First-principles data

| Crystal | Symmetry | Case | Functional | Electronic DOS in a window of about ±0.4 eV centered on the Fermi energy [states/eV per atom] |
|---|---|---|---|---|
| Ga7Zn5La | C2 | neutral point defect V_Zn (next to 7 Ga and 3 Zn), periodic cell with 26 atoms | HSE06 | 0.291 |